With r²SCAN, we obtain for HfS (space group I41md, tetragonal) a volume of 17.1 Å³ per atom.
Calculations on In2GaF6 (space group C2/m, monoclinic) with r²SCAN yield a volume of 14.4 Å³ per atom.
With MS-PBEl, we obtain for Mg3Cd5Si4 (space group P-43m, cubic) a volume of 21.7 Å³ per atom.
With HSE, we obtain for TaNbCoSi2 (space group Imm2) a volume of 13.8 Å³ per atom.
With DFT-LDA, we obtain for PtAu (space group Cmmm, orthorhombic) a volume of 15.8 Å³ per atom.
Calculations on Ba2YTaO6 (space group I4/m, tetragonal) with GGA-PBEsol yield a volume of 14.8 Å³ per atom.
Calculations on RbSrCl3 (space group Pnma, orthorhombic) with PET-OMat-S (machine-learned potential) yield a volume of 34.7 Å³ per atom.
With r2SCAN+rVV10, we obtain for InAlP2 (space group Cm) a volume of 22.8 Å³ per atom.
With PET-OMAD-S (machine-learned potential), we obtain for Ti2VN3 (space group P21/m, monoclinic) a volume of 9.0 Å³ per atom.
Calculations on Mn6FeCo3Ge6 (space group P312, trigonal) with GGA-PBEsol yield a volume of 12.5 Å³ per atom.
With r²SCAN, we obtain for LaPt2Ga (space group P63/mmc) a volume of 20.8 Å³ per atom.
With PET-MAD-S 1.6 (machine-learned potential), we obtain for Cu2GaBSeS3 (space group Cc) a volume of 17.1 Å³ per atom.
With DFT-LDA, we obtain for Sr5N2S2 (space group C2/m, monoclinic) a volume of 23.7 Å³ per atom.
With SevenNet-0 (machine-learned potential), we obtain for OsRu8As6 (space group R-3, rhombohedral) a volume of 15.8 Å³ per atom.
Calculations on Au2As2SeS (space group Pc, monoclinic) with HSE06+D3 yield a volume of 22.7 Å³ per atom.
With GGA-PBEsol, we obtain for Cs2CaCl2I2 (space group I4/mmm, tetragonal) a volume of 39.4 Å³ per atom.
With HSE, we obtain for Hf2TiSiGe (space group Cm, monoclinic) a volume of 17.8 Å³ per atom.
With rVV10, we obtain for Ti2VSe6 (space group C2/m, monoclinic) a volume of 22.5 Å³ per atom.
Calculations on CdZrF6 (space group Fm-3m, cubic) with MACE-MPA-0+D3(BJ) (machine-learned potential) yield a volume of 19.6 Å³ per atom.
With HSE, we obtain for RuIrCu3Al5 (space group Cm, monoclinic) a volume of 14.2 Å³ per atom.
Calculations on Fe7InC2 (space group Fm-3m, cubic) with LAK yield a volume of 12.3 Å³ per atom.
With GGA-PBEsol, we obtain for MnFe5Sn2 (space group Amm2, orthorhombic) a volume of 13.2 Å³ per atom.
Calculations on Ba3FeRuZnO9 (space group P3m1) with SevenNet-0 (machine-learned potential) (remark: not the ground state) yield a volume of 13.8 Å³ per atom.
With HSE06+D3, we obtain for TiS2I2 (space group C2/m, monoclinic) a volume of 29.3 Å³ per atom.